1. MgHg2Se3 (Imm2): r²SCAN+rVV10 mean Bader charge (Mg) 1.64 e, mean Bader charge (Hg) 0.44 e, mean Bader charge (Se) -0.84 e
2. rhombohedral YPdGe2 (R-3m, No. 166): r²SCAN mean Bader charge (Y) 1.67 e, mean Bader charge (Pd) -0.73 e, mean Bader charge (Ge) -0.47 e
3. Sr2ZrVO6 (Pnma): r²SCAN+U mean Bader charge (Sr) 1.63 e, mean Bader charge (Zr) 2.60 e, mean Bader charge (V) 2.25 e, mean Bader charge (O) -1.35 e
4. orthorhombic Co3RhPd (Cmcm, No. 63): r²SCAN mean Bader charge (Co) 0.22 e, mean Bader charge (Rh) -0.35 e, mean Bader charge (Pd) -0.31 e
5. orthorhombic BiCuS (Pnma, No. 62): r²SCAN mean Bader charge (Bi) 0.39 e, mean Bader charge (Cu) 0.46 e, mean Bader charge (S) -0.85 e
6. orthorhombic Y12Ga9Ge11 (Amm2, No. 38): r²SCAN mean Bader charge (Y) 1.58 e, mean Bader charge (Ga) -0.72 e, mean Bader charge (Ge) -1.13 e
7. Ga2Te5 (Cc): r²SCAN+rVV10 mean Bader charge (Ga) 0.69 e, mean Bader charge (Te) -0.27 e
8. tetragonal Hf2PdAl2 (P4/mbm, No. 127): r²SCAN mean Bader charge (Hf) 1.19 e, mean Bader charge (Pd) -2.65 e, mean Bader charge (Al) 0.14 e